| Crystal | Symmetry | System | Theory | Result |
|---|---|---|---|---|
| L12-ordered Fe₃Pt | - | Ru_Fe, 1/24 substitution | BEEF-vdW | DOS near E_F (about ±0.4 eV) 1.138 states/eV per atom; degree of spin polarisation around E_F -34.62 %; net spin magnetization integrated over the cell 63.13 Bohr magnetons; largest single-site spin moment (m_max) 2.726 Bohr magnetons |
| Au₂Cu₃Pt | C2/m | neutral V_Cu (next to 6 Au, 4 Cu and 2 Pt), pure-element reservoirs, 36-atom supercell | PET-OMat-S (machine-learned potential) | defect formation enthalpy ΔH_f 0.8 eV |
| Ba₂Bi₂Cd(100) | Cmc2₁ | 10.0 Å thick layer | HSEsol | CBM depth below vacuum 3.1 eV |
| TiTaNbRu3 | P4mm | neutral Nb-on-Ta antisite, 24-atom cell | PBEsol | DOS near E_F (about ±0.4 eV) 0.788 states/eV per atom |